Calculated properties

## HfO2 on Si(001), O atom (bonded to 2 Si at 1.62 to 1.70 Å with an angle of 133°; 1.6 Å from the defect's centre; 0.1 Å into the Si from the interface) at a Si dangling bond (backed by two Si and one O) (charge +1; 0.9 Å into the Si from the interface) in a stack
HSE06 ΔSCF results
remark: atoms' shifts narrowly missed their lab check; one small model of the interface
core-level O 1s binding-energy shift (relative to the same atom without the defect): 0.67 eV

## pristine monoclinic HfO2(001), O atom (bonded to Ru, and to O and Hf of the surface) of intact adsorbed RuO4, 0.95 nm⁻² coverage
PBEsol ΔSCF on r²SCAN+rVV10 geometries results
remark: not checked against measurements; the surface is metastable, as it has a lower form; a bond of the surface opens; less sure, as electrons probably drifted into a level that the hole pulls down
core-level O 1s binding-energy shift (relative to O bonded to Ru in gaseous RuO4): -0.20 eV

## amorphous indium gallium zinc oxide with an atomic ratio of In:Ga:Zn = 1:3:6, O atom (of a hydroxyl; neighbours Ga at 1.92 Å (which has 4 O), Zn at 2.05 Å (4 O), Zn at 2.16 Å (4 O); H at 1.005 Å; 1.01 Å from the defect) at an O vacancy holding two H (charge +2; as one H on metal and a hydroxyl; the missing O was bonded to 4 Zn; nearest metals Zn at 1.8 Å, Zn at 2.1 Å, Zn at 2.7 Å, Zn at 2.9 Å and Ga at 3.5 Å)
LAK ΔSCF on r²SCAN geometries results
remark: a learned potential made the glass; without the cell's charged background, about 0.2 eV higher per unit of positive charge
core-level O 1s binding-energy shift (relative to its element's mean in the defect-free film): 2.14 eV